First-principles data

Crystal; Space group; Case; Method; Remark; Highest optical phonon frequency at Γ [cm-1]
TiSrLi2O4; #121; -; r2SCAN meta-GGA; without LO-TO splitting; 726
Sc3C2; P-3m1; -; optB88-vdW; without LO-TO splitting; 595
Ni2TaSi3; #115; -; DFT (PBEsol); without LO-TO splitting; 370
CuIrBa2; #160; -; HSE06 hybrid DFT; without LO-TO splitting; 178
SnGe4SSe4; R3m; -3% uniaxial strain along [0001], other dimensions held; SevenNet-l3i5 (machine-learned potential); without LO-TO splitting; 254
zincblende magnesium selenide; -; +1.5% (111) biaxial strain; DFT (PBEsol); without LO-TO splitting; 264
W2GaC; P63/mmc; at 6 GPa; HSE12; without LO-TO splitting; 690
VPt2Al; Fm-3m; -; HSE06 hybrid DFT; without LO-TO splitting; 267